Computed values

La2CuMn3Ge4 (space group #115) was studied in DFT (r2SCAN), where its average DOS within approximately ±0.4 eV of the Fermi level equals 0.355 states/eV per atom, its spin polarisation near the Fermi level equals -23.57 % and its maximum local spin moment equals 4.009 Bohr magnetons.

A Zr-on-Bi substitution in Ba2BiNbO6 (space group #15) (1-in-4 replacement) was studied in DFT (PBEsol) (remark: doubtful: the moment doesn't fit the electron count, so bands are partly filled on this k-mesh), where its net spin magnetisation per cell equals 0.778 Bohr magnetons and its maximum local spin moment equals 0.175 Bohr magnetons.